Calculated properties

## lone C adatom on an octahedrally coordinated (1T) PtSe₂ monolayer
r²SCAN+rVV10 results
remark: the adatom is metastable, as it's lower once it enters or rearranges the surface
closest Se separation at the energetically most favourable adsorption site: 1.80 Å
Δz from the clean surface's topmost atom, at the most stable binding site: 0.13 Å
absolute value of the Hirshfeld-projected spin moment on the adatom, most stable site: 0.00 Bohr magnetons